underdense amorphous InGaZnO4 of density 5.24 g/cm³, In atom (bonded to 5 O; 2.74 Å from the defect) at interstitial H (charge -1; as a hydroxyl; nearest metals Ga at 2.5 Å, Ga at 2.7 Å, In at 2.7 Å, Ga at 3.3 Å and Zn at 3.3 Å) by r²SCAN (remark: not checked against measurements; a learned potential made the glass; metals trap two of the electrons, and in HSE06 such forms are almost never as stable as charge +1; includes a lasting rearrangement of the glass; without the cell's charged background, about 0.2 eV higher per unit of positive charge; with the core hole its sign may differ) => initial-state chemical shift of the In 1s binding energy from its mean in the defect-free film -0.17 eV, change in the atom's initial-state In 1s binding energy on introducing the defect -0.48 eV